Simulation summary

Calculations on Ca3Ag8Sn (R3m) with DFT (r2SCAN) yield a volume-specific absorption cross-section σ_abs/V of a small sphere in H₂O (400–700 nm) of 25 μm²/μm³ and a volume-specific absorption cross-section σ_abs/V of a small sphere in H₂O (700–1350 nm) of 3.8 μm²/μm³. With r2SCAN+rVV10, we obtain for FrPd2Sb (Pmmn) a volume-specific absorption cross-section σ_abs/V of a small sphere in H₂O (400–700 nm) of 24 μm²/μm³ and a volume-specific absorption cross-section σ_abs/V of a small sphere in H₂O (700–1350 nm) of 8.2 μm²/μm³.